Computed values

At the HSE06 on r2SCAN geometries level, a Ga atom (neighbours O at 1.91, 1.95, 2.03 and 2.16 Å; nearest metal Ga at 2.86 Å; 2.02 Å from the defect) with the most spin in its sphere at an O vacancy (charge +1; the missing O was bonded to 2 Ga and 2 Zn; nearest metals Ga at 2.0 Å, Ga at 2.1 Å, Zn at 2.5 Å, Zn at 2.7 Å and Ga at 3.1 Å) in amorphous Ga-Zn-O with Ga:Zn = 5:1 (remark: a learned potential made the glass; this form is never the stable one in HSE06) shows a net s spin on the atom (in its PAW sphere) of 0.206 electrons, a net p spin on the atom (in its PAW sphere) of 0.080 electrons and a net d spin on the atom (in its PAW sphere) of 0.000 electrons.